Calculated properties

Compound & Space group & System & Functional & Shortest He-Si distance [Å] & Shortest He-Ir distance [Å] & Distance of He from the nearest ideal Ir site (a vacated one) [Å] \\
\hline
IrSi & Pnma & V_Ir–He complex, He coordination: 6 Si + 4 Ir & r²SCAN & 2.39 & 2.78 & 0.09 \\